| compound | space group | system | method | remark | result |
|---|---|---|---|---|---|
| the aqueous cleavage of the In-N bond of In(NH2)2(NH3)-NHIn(NH2)2(NH3) (a cluster model of InN) by HF2⁻ | - | 3 further explicit waters, etchant at 1 mol/L, a path on which the metal first binds the new group | LC-ωPBE-D3(BJ)/SMD//B3LYP-D4 | this method missed its lab check; the change with temperature is unreliable; the metal has fewer neighbors than in many solids, so may react far more easily than its film; the metal may hold too few waters; ωB97M-V's barriers on metals are below measured ones; forms with a further bridge, which can be much lower, were left out | log10 of the Eyring rate per bond in s⁻¹ (80 °C, 1 mol/L of etchant) 5.0 |
| SiO₂ film on (1-100)-oriented 4H-SiC | - | Si atom (bonded to 3 C at 1.85 to 1.92 Å; 1.9 Å from the defect's centre; 5.6 Å into the 4H-SiC from the interface) at a C vacancy (charge 0; 5.6 Å into the 4H-SiC from the interface) in a stack | r²SCAN ΔSCF on HSE06 geometries | atoms' shifts narrowly missed their lab check; one small model of the interface; the frozen core made Si's shifts 12% too large in test molecules | core-level Si 2p binding-energy shift (relative to the same atom without the defect) -0.60 eV |
| LaCu₂Si₂ | I4/mmm | single-crystalline, (001) top surface, in-plane current with I ⟂ [100], specularity parameter p = 0 at all surfaces | r²SCAN + a Boltzmann size-effect model | not checked against measurements; its bulk resistivity comes from a calculation that missed its lab check | thin-film resistivity at 295 K (5 nm thick) 23.1 μΩ cm; thin-film resistivity at 295 K (10 nm thick) 18.6 μΩ cm; thin-film resistivity at 295 K (20 nm thick) 16.0 μΩ cm |
| gaseous P(SH)3 | - | name: tris(sulfanyl)phosphine | binary-encounter-Bethe (BEB) theory on Hartree-Fock orbitals with an ωB97M-V threshold | this method missed its lab check | peak total electron-impact ionization cross section 15.2 Å² |
| c-C(CH₂CH₃)(SiI)CHCHCHCH on CoSi₂(110) with mixed Co/Si termination | - | - | rev-vdW-DF2 | - | net Bader charge on the adsorbate -0.90 e; work function change on adsorption (one adsorbate per 1.21 nm²) -0.72 eV; highest harmonic wavenumber of the adsorbate 3091 cm-1 |
| polar orthorhombic HfO₂ | Pca2₁ | (Al_Hf–Ti_Hf) defect complex, energetically preferred configuration in each charge state | HSE06 | the pair may not be bound; the supercell may bias an open shell's anisotropy; not checked against measurements | slope of the formation energy with tensile biaxial strain in the (001) plane (charge -3, Fermi level at the valence band top) -70 meV/%; slope of the formation energy with tensile strain under uniaxial stress along [100] (charge -3, Fermi level at the valence band top) -3 meV/% |
| SiO₂(101) (α-cristobalite, 4.9 single silanols/nm²) | - | band of the C-C stretch of CH bonded to two C and Hf (the lower in wavenumber of 2 such; one mode per cell) at the reacting site before the step O-Hf(C5H5)(NMe2)(OH)* + H2O → O-Hf(C5H5)(OH)2* + HNMe2 (earlier: HfCp(NMe2)3 binds at O-H and loses NMe2 as HNMe2, then H2O replaces the grafted group's NMe2 with OH, releasing HNMe2), simulation cell of 1.6 nm² | r²SCAN+rVV10 | - | mean length of the stretching bonds 1.416 Å; Cartesian force constant between the bond's two atoms (along the bond) 28.9 eV/Å² |
| gaseous Hf(C2H5)(CH3O)3 | - | - | ωB97X-D3(BJ) | - | dipole moment 1.83 D |
| rhombohedral BaTiO₃ | - | Br_O defect | DD-RSH-CAM | this method missed its lab check on levels | zero phonon line (hole capture at charge 0) 4.29 eV; relaxation energy (hole capture at charge 0) 1.33 eV; mean phonon energy (hole capture at charge 0) 75 meV; lower bound on the Huang Rhys factor (hole capture at charge 0) 17.7; classical barrier to nonradiative capture (hole capture at charge 0) 1.64 eV; emission peak if radiative (hole capture at charge 0) 2.96 eV |
| ordered Hf₀.₅Zr₀.₅O₂ | Pc | Au_Hf defect, N↑ − N↓ equivalent to 0 μB at q = +1 and 1 μB at q = 0 | HISS | the host also self-traps holes; such values missed their lab check | vertical emission energy if radiative (hole capture at charge 0) 0.11 eV; vertical photoionization energy (hole release from charge +1) 3.67 eV |
| H-terminated Si(110) (apart from the reaction site) | - | band of the Si-Si stretch of SiH3 bonded to Si (mixed with the Ge-Si stretch of SiH2 bonded to Ge and Si; one mode per cell) at the reacting site after the step Si2H6(g) → Si2H5* + H* (at two bonded surface atoms (bare Si and bare Ge)), simulation cell of 1.3 nm² | rev-vdW-DF2 | the product may have lower forms | mean length of the stretching bonds 2.351 Å |
| Si2H6 adsorbed on Si-terminated TaSi2(10-12) precovered with 11.8 Si per nm² | - | 1.53 nm² cell | RPBE//rev-vdW-DF2 | the same calculation in rev-vdW-DF2 missed its lab check on clean surfaces; an adsorbate has partly split; it may split as it lands; it binds differently on the clean surface | change in adsorption energy from the clean surface (positive if weaker) 0.73 eV |
| aqueous cleavage of the Ge-Ge bond of Ge(OH)-Ge at a corner of a ten-atom germanium cage capped with H, as on a (111) face (a cluster model of germanium), by HF₂⁻ | - | explicit solvation by 3 further H2O, 1 mol dm⁻³ etchant, associative mechanism as an alternative to the lowest route found | ωB97M-V/SMD//B3LYP-D4 | this method missed its lab check; rough, as a constrained structure stands in for a saddle; ωB97M-V's barriers for Ge and SiGe are far above those from measured etch rates | Gibbs energy barrier at 25 °C (largest rise from the reactants or any minimum reached first) 130.5 kJ/mol |
| h-BN | P63/mmc | Mg on B's site next to Mg on B's site, at the measured lattice, charge -1, spin 1/2, about C1 symmetry, nucleus: B with 3 N at 1.38 to 1.46 Å, 1.38 Å from the atom with the most spin | r²SCAN on HSE06 geometries | this charge is never the stable one; in a test radical the isotropic part was over 25% off the all-electron value | isotropic ¹¹B hyperfine coupling a -33.0 MHz; axial ¹¹B hyperfine coupling b (A∥ = a + 2b) 4.73 MHz |
| transfer of one chlorine atom from Al(CH₃)₂Cl* to the surface, leaving Al(CH₃)₂*, on Al/Ir-terminated IrAl(110) with Ir preadsorbed at an areal density of 15.6 nm⁻² | - | A = 1.02 nm² | harmonic transition-state theory on optB88-vdW//rev-vdW-DF2 | the same calculation in rev-vdW-DF2 missed its lab check on clean surfaces' barriers; the barrier may be far too high, as the path may not begin at the reactant's lowest pose; may be too fast, as any rise to the separated fragments isn't counted | log10 of the reaction probability per collision from the gas (300 °C) 0.0 |
| CoAl | Pm-3m | in compression along [100], other stresses relaxed | RPBE | past the first instability in r2SCAN | true compressive stress (at 20% compressive strain) 90.6 GPa; true compressive stress (at 22% compressive strain) 102.3 GPa; true compressive stress (at 24% compressive strain) 117.2 GPa; true compressive stress (at 26% compressive strain) 135.6 GPa; true compressive stress (at 28% compressive strain) 156.0 GPa; true compressive stress (at 30% compressive strain) 179.1 GPa |